Simulation summary

[DFT-PBEsol] cubic MnCoPtGa in F-43m, #216: density = 12.10 g/cm^3, average nearest-neighbour interatomic distance = 2.565 Å, lattice parameter a = 5.924 Å, average distance between Ga and its 8 nearest neighbours = 2.565 Å